First-principles data

| compound | space group | case | functional | remark | result |
|---|---|---|---|---|---|
| vitreous Si2N2O | - | reaction Si-N + NH3 → Si-NH2 + H-N of one molecule with one Si-N bond, one 1.76 Å Si-N bond singled out for a low TS, attacked Si center bearing 2 O and 2 N, outgoing N attached to 3 Si with its other bonds 116° and 130° from the one that breaks | PBE0-D3(BJ) on r2SCAN+rVV10 geometries | the same calculation in r2SCAN+rVV10 missed its lab check on reaction energies; a learned potential made the glass | reaction energy ΔE referenced to the isolated molecule and the bare glass, negative if favorable -0.89 eV |
| MgCuSn | F-43m | - | DFT (PBEsol) | not checked against measurements | specific Sharvin conductance, (001) plane 0.711 ×10¹⁵ S/m²; specific Sharvin conductance, (110) plane 0.692 ×10¹⁵ S/m²; specific Sharvin conductance, (111) plane 0.718 ×10¹⁵ S/m²; direction-averaged specific Sharvin conductance 0.707 ×10¹⁵ S/m² |
| polar o-phase (Pca21) ZrO2 containing uncompensated O vacancies at a site concentration of 3.12% | - | unstressed Zr32O62 supercell, single-domain, long axis labelled 1, positive 3 along the polarization relative to the fluorite parent phase | DFT (PBEsol) | not checked against measurements | stiffness matrix element C11 361 GPa; stiffness matrix element C22 357 GPa; stiffness matrix element C33 324 GPa; stiffness matrix element C23 117 GPa; stiffness matrix element C13 111 GPa; stiffness matrix element C12 148 GPa |
| gas-phase ligand exchange between SiH2I2 and SiH2Cl2 to form SiHClI2 and SiH3Cl | - | - | ωB97X-D3(BJ) | - | entropy of reaction at 298 K and 1 bar 0.2 J/(mol K); change in zero-point energy on reaction -1.7 kJ mol⁻¹ |
| amorphous InGaZnO4 | - | O atom (neighbours Ga at 1.80 Å (which has 4 O), Zn at 1.93 Å (4 O), In at 2.09 Å (5 O)), defect-free, quenched sample 1, rearranged to a lower form, 1 eV broadening, energy scale calibrated to ZnO's measured peak | LAK with a full core hole on r2SCAN geometries | such values missed their lab check; a learned potential made the glass | photon energy at which the O K-edge absorption cross section first reaches 0.25 Mb 531.80 eV; E_centroid (O K-edge XAS, 528–548 eV) 538.68 eV; O K-edge XAS peak position (1st of 3 peaks) 534.9 eV; hν at the 2nd of 3 O K-edge absorption maxima 537.7 eV; O K-edge XANES peak position (peak 3 of 3) 545.2 eV |
| L12 Al3Zr | Pm-3m | (110) top surface, current in that plane and perpendicular to [001], single crystal with fully diffuse surfaces | r2SCAN + a Boltzmann size-effect model | not checked against measurements; its bulk resistivity comes from a calculation that missed its lab check | film resistivity ρ at t = 5 nm, T = 295 K 17.9 uOhm cm; film resistivity ρ at t = 10 nm, T = 295 K 14.0 uOhm cm; film resistivity ρ at t = 20 nm, T = 295 K 11.8 uOhm cm |
| removal of one hydrogen atom from an isolated CF3CH2OH molecule to leave OCH2CF3 | - | parent molecule: 2,2,2-trifluoroethanol | ωB97M-V//ωB97X-D3(BJ) | not checked against measurements | D_0 4.46 eV |
| ferroelectric t-BaTiO3(001) (P4mm) between (001)-oriented platinum plates with no voltage across them | - | 13 cation planes thick, ending in BaO, fcc Pt strained to fit the film, abrupt single-domain model | PBEsol on r2SCAN+rVV10 geometries | not checked against measurements | out-of-plane electric field in the film (negative when opposite to the polarization) 1.5 MV/cm |
| reaction Ir(MeCp)(chd)(g) + 24 H2O(g) → Ir(s) + 12 CO2(g) + 63/2 H2(g) | - | chd: 1,3-cyclohexadiene | r2SCAN+rVV10//rev-vdW-DF2 | this method missed its lab check, putting depositions too far uphill | electronic energy of reaction 12.70 eV; reaction Gibbs energy at 200 °C with all gaseous species at partial pressures of 1 bar -2.27 eV; reaction Gibbs energy at 300 °C with all gaseous species at partial pressures of 1 bar -4.23 eV; reaction Gibbs energy at 400 °C with all gaseous species at partial pressures of 1 bar -6.28 eV |
| Si46N32C26H28 model of a-SiCN:H at 21 at% H | - | one Ar atom, lowest-energy interstitial site of one cell, centre 2.35 Å from the nearest pristine host atom, shortest contact with the host Ar···H 2.39 Å | r2SCAN on r2SCAN+rVV10 geometries | not checked against measurements; the glass is a bond-switching model | dissolution energy (referenced to the free gas, negative if favorable) -0.01 eV |
| gaseous ZrCl4(NH3) | - | name: amminetetrachlorozirconium | binary-encounter-Bethe (BEB) theory on Hartree-Fock orbitals with an ωB97M-V threshold | not checked against measurements; Hartree-Fock's electronic state may differ from DFT's | electron-impact total ionization cross section (TICS) at 100 eV 18.1 Å²; electron-impact total ionization cross section (TICS) at 200 eV 14.2 Å²; electron-impact total ionization cross section (TICS) at 500 eV 8.23 Å²; electron-impact total ionization cross section (TICS) at 1000 eV 4.97 Å² |
| free-standing (100) slab of tetragonal (P42/nmc) HfO2 with 8 cation layers | - | indices w.r.t. 3.6×3.6×5.2 Å cell, O swapped for 2 F on both sides, 3× per side per 37 Å² | r2SCAN+rVV10 | not checked against measurements | bulk energy of the parent phase with respect to monoclinic P21/c bulk 127.8 meV per cation |
| the aqueous cleavage of the Si-H bond of Si(GeH3)(SiH3)2-H (a cluster model of SiGe) by HF | - | 3 further explicit waters, etchant at 1 mol/L, associative path | ωB97M-V/SMD//B3LYP-D4 | this method missed its lab check; the change with temperature is unreliable | activation free energy at 80 °C (largest rise from the reactants or any earlier minimum) 99.0 kJ mol⁻¹; log10 of the Eyring rate constant per bond (s⁻¹) at 80 °C and 1 M etchant -1.8 |
| structurally rearranged OH-functionalized amorphous SiO2 that has adsorbed 2.8 HCl molecules per square nanometer | - | reaction HCl(g) → HCl(surface, split or whole), cell area 1.45 nm² | (RPA+rSE)@PBEsol//r2SCAN+rVV10 | not checked against measurements; a rebuilt layer, which a real surface needn't reach; one patch of a glass that a learned potential made | coverage-averaged reaction energy, 0 → this coverage -0.45 eV |
| NO adsorbed on bare Ti(0001) | - | coverage 0.84 per nm², reacted: split into N (on Ti) and O (on Ti), 1 N-O bond opened | rev-vdW-DF2 | the same calculation in r2SCAN+rVV10 missed its lab check; the program warned about an electronic state; other products may be lower | ΔE_ads, reactive, from the gas phase (exothermic < 0) -9.98 eV |
| Si–N bond cleavage in SiH3-NHSiH3 (a cluster model of H-rich nitride or polysilazane) by OH⁻ in aqueous solution | - | 1 M etchant, 3 more waters treated explicitly, associative channel, distinct from the lowest-lying path found | ωB97M-V/SMD//B3LYP-D4 | this method missed its lab check; the vibrations don't confirm a saddle; ωB97M-V's Si-N barriers are far below those from measured etch rates | activation free energy at 25 °C (largest rise from the reactants or any earlier minimum) 46.6 kJ mol⁻¹ |